Calculated properties

AlN(0001), with NH2 on three in four of the top Al atoms and NH3 on the rest, (2,4-dimethylpentadienyl)(ethylcyclopentadienyl)ruthenium adsorbed, 1.00 nm² cell / ωB97M-V//r2SCAN+rVV10 (remark: not checked against measurements; crowded by its periodic images; the polar slab has an unscreened field) / non-dissociative adsorption energy (negative if bound) -0.92 eV
surface-hydroxylated m-ZrO$_2$($\bar{1}$11) (4.5 OH_br/nm²), F atom (bonded to Zr of the surface; F-surface Zr 2.20 Å) of reacted NF3 (split into NO (with O from the slab, with no bond to the surface) and 3 × F (on Zr)), adsorbed at an areal density of 0.75/nm² / r2SCAN ΔSCF on r2SCAN+rVV10 geometries (remark: not checked against measurements; other products may be lower) / initial-state contribution to the F 1s core-level shift relative to F bonded to N in gas-phase NF$_3$ -3.22 eV